First-principles data

Within GFN1-xTB (tight binding), PtSSe (R-3m, #166) (R-3m-ordered, unlike-pair fraction 38%) (remark: doubtful: it includes the strain energy of another functional's geometry) is found to have a relative energy taking the R-3m atomic ordering with 25% unlike-species pairs as zero of 0.290 meV/atom.